Simulation summary

Zr4Mn3Fe3Ni2 (space group P-6m2) | r2SCAN | max. atomic moment 3.17 Bohr magnetons | saturation magnetization 0.86 T | modulus of the electron spin polarization P(E$_F$) 10 % | energy by which FM order is favored over the best competing order 5 meV per magnetic atom
intermetallic GdIr$_3$Sn$_2$ (space group P6mm, #183) | r2SCAN (remark: the magnetic order is undecided) | max. atomic moment 7.04 Bohr magnetons | saturation magnetization 0.00 T | modulus of the electron spin polarization P(E$_F$) 0.00 % | energy by which FM order is favored over the best competing order -1 meV per magnetic atom
MnSe$_2$O$_7$ (space group C2/c, #15) | r2SCAN+U+rVV10 | max. atomic moment 4.19 Bohr magnetons | saturation magnetization 0.00 T | energy by which FM order is favored over the best competing order -6 meV per magnetic atom
intermetallic Fe$_{14}$CoGa (space group Cmmm, #65) | r2SCAN | max. atomic moment 2.83 Bohr magnetons | saturation magnetization 2.38 T | modulus of the electron spin polarization P(E$_F$) 35 % | energy by which FM order is favored over the best competing order 99 meV per magnetic atom
PdSbO$_4$ (space group I4$_1$md, #109) | r2SCAN | max. atomic moment 0.66 Bohr magnetons | saturation magnetization 0.17 T | modulus of the electron spin polarization P(E$_F$) 99 % | energy by which FM order is favored over the best competing order 13 meV per magnetic atom
Gd12Al16Si3O48 (space group R3) | r2SCAN (remark: the magnetic order is undecided) | max. atomic moment 6.87 Bohr magnetons | saturation magnetization 0.18 T | energy by which FM order is favored over the best competing order -1 meV per magnetic atom
Ba$_4$Sc$_3$NpO$_{12}$ (barium scandium neptunium oxide) (space group Im$\bar{3}$m, #229) | r2SCAN (remark: the magnetic order is undecided) | max. atomic moment 0.89 Bohr magnetons | saturation magnetization 0.07 T | energy by which FM order is favored over the best competing order 3 meV per magnetic atom
Bi$_{11}$CmO$_{12}$(SO$_3$)$_6$ (space group P1, #1) | r2SCAN (remark: the magnetic order is undecided) | max. atomic moment 6.48 Bohr magnetons | saturation magnetization 0.12 T | energy by which FM order is favored over the best competing order 0.0 meV per magnetic atom
Y$_{11}$W$_{12}$SbO$_{48}$ (space group Cm, #8) | r2SCAN+U | max. atomic moment 1.39 Bohr magnetons | saturation magnetization 0.00 T | energy by which FM order is favored over the best competing order -1 meV per magnetic atom
CuZrTiO$_5$ (copper zirconium titanium oxide) (space group P2$_1$2$_1$2$_1$, #19) | r2SCAN+U+rVV10 | max. atomic moment 0.69 Bohr magnetons | saturation magnetization 0.00 T | energy by which FM order is favored over the best competing order -13 meV per magnetic atom
Sr3CrO5 (space group P4/ncc) | r2SCAN+U | max. atomic moment 1.50 Bohr magnetons | saturation magnetization 0.00 T | energy by which FM order is favored over the best competing order -1 meV per magnetic atom
intermetallic MnFeAl$_4$ (space group P4/mmm, #123) | r2SCAN | max. atomic moment 2.89 Bohr magnetons | saturation magnetization 0.00 T | modulus of the electron spin polarization P(E$_F$) 0.00 % | energy by which FM order is favored over the best competing order -14 meV per magnetic atom
Al$_4$Mo$_2$O$_9$ (aluminum molybdenum oxide) (space group P$\bar{3}$c1, #165) | r2SCAN | max. atomic moment 0.95 Bohr magnetons | saturation magnetization 0.00 T | energy by which FM order is favored over the best competing order -66 meV per magnetic atom
Cu$_3$CdO$_4$ (copper cadmium oxide) (space group Pm$\bar{3}$n, #223) | r2SCAN+U | max. atomic moment 0.60 Bohr magnetons | saturation magnetization 0.00 T | energy by which FM order is favored over the best competing order -70 meV per magnetic atom
Na$_4$Ag$_2$MnCl$_8$ (sodium silver manganese chloride) (space group I4/mmm, #139) | r2SCAN+rVV10 | max. atomic moment 4.46 Bohr magnetons | saturation magnetization 0.00 T | energy by which FM order is favored over the best competing order -1 meV per magnetic atom
YWO$_4$ (yttrium tungsten oxide) (space group P2/c, #13) | r2SCAN | max. atomic moment 0.33 Bohr magnetons | saturation magnetization 0.00 T | energy by which FM order is favored over the best competing order -14 meV per magnetic atom
inverse trirutile Cr$_2$TeO$_6$ | HSE06 | max. atomic moment 2.42 Bohr magnetons | saturation magnetization 0.00 T | energy by which FM order is favored over the best competing order -24 meV per magnetic atom [observed: ordered moment 2.5 μB (tetragonal, for Cr, neutron diffraction)]
NaGdTiO4 (space group P-421m) | r2SCAN | max. atomic moment 6.83 Bohr magnetons | saturation magnetization 0.00 T | energy by which FM order is favored over the best competing order -2.4 meV per magnetic atom
Sc9Al (space group Amm2) | r2SCAN (remark: the magnetic order is undecided) | max. atomic moment 0.46 Bohr magnetons | saturation magnetization 0.25 T | modulus of the electron spin polarization P(E$_F$) 11 % | energy by which FM order is favored over the best competing order 1 meV per magnetic atom
Sr$_9$Ag$_3$Ir$_8$O$_{36}$ (strontium silver iridium oxide) (space group R3, #146) | r2SCAN | max. atomic moment 1.05 Bohr magnetons | saturation magnetization 0.04 T
Ag$_3$(SO$_4$)$_4$ (space group P$\bar{1}$, #2) | r2SCAN | max. atomic moment 0.47 Bohr magnetons | saturation magnetization 0.00 T | energy by which FM order is favored over the best competing order -4 meV per magnetic atom
La$_3$O (lanthanum oxide) (space group I4/mmm, #139) | r2SCAN | max. atomic moment 0.18 Bohr magnetons | saturation magnetization 0.00 T | modulus of the electron spin polarization P(E$_F$) 0.00 % | energy by which FM order is favored over the best competing order -43 meV per magnetic atom
AuGa$_{19}$Sn$_5$O$_{40}$ (gold gallium tin oxide) (space group Cm, #8) | r2SCANh (remark: the magnetic order is undecided) | max. atomic moment 0.92 Bohr magnetons | saturation magnetization 0.03 T
Mg$_2$CrWO$_6$ (magnesium chromium tungsten oxide) (space group P1, #1) | r2SCAN+U | max. atomic moment 2.45 Bohr magnetons | saturation magnetization 0.00 T | energy by which FM order is favored over the best competing order -17 meV per magnetic atom